According to HSE06, Li2Ba2ThS5 (No. 12) has a V/N of 25 Å^3/atom.
At the HSE06 level, the TiNbSi (10-10) surface (No. 189) (film 11.7 angstroms in thickness) shows a calculated VBM–CBM gap of 0.0 eV.
According to r²SCAN, a H-for-O substitution (H_{O}) (next to 5 Mg and 1 Zn) in MgZnO2 (No. 12) (1-in-18 replacement) has a lattice parameter a of 9.977 Å, a unit-cell parameter b of 3.008 Å, a lattice constant c of 8.601 Å, a mean distance between the dopant and its 6 nearest neighbours of 2.224 Å and a change in average atomic volume of 2.163 %.
At the SOGGA level, a neutral Pt vacancy defect (Vac_{Pt}) (next to 3 Ni and 9 Pt) in CoPt2Ni2 (No. 160) (35 atoms per supercell, pure elements as reference) (remark: doubtful: it includes the strain energy of another functional's geometry) shows a defect formation enthalpy ΔHf of 1.7 eV.
At the LDA level, a P-for-Te substitution (P_{Te}) (site 3 of 4) in MgCd5S2Te4 (No. 156) (1-in-12 replacement) shows a calculated electronic gap between occupied and empty levels of 0.000 eV.
At the OFR2 level, the Ta2W2Mo (10-11) surface (No. 166) (film 11.3 angstroms in thickness) shows a density of states within about 0.2 eV of the Fermi energy of 0.826 states/eV per atom.
At the MACE-MPA-0 (machine-learned potential) level, the (101) surface of Nb5Se4 (I4/m) (9.7 Å film) shows a specific surface energy of 1.3 J m-2.
At the GGA-PBEsol level, NbMoSi (P-62m) shows a V/N of 15 Å^3/atom.